First-principles data

Formula & Symmetry & System & Theory & Result \\
\hline
SSe$_{2}$TeZn$_{4}$ & I$\bar{4}$, #82 & 1 + 1 superlattice & HSE06 & density 5.083 g cm⁻³; mean NN distance 2.435 Å; a 5.746 Å; lattice parameter c 11.46 Å; mean nearest-neighbour (NN) distance of sulfur for a coordination number of 4 2.382 Å; mean nearest-neighbour (NN) distance of tellurium for a coordination number of 4 2.612 Å \\
Cd3S2Se & Cc & - & r2SCAN+rVV10 & heat of formation -0.8 eV/atom \\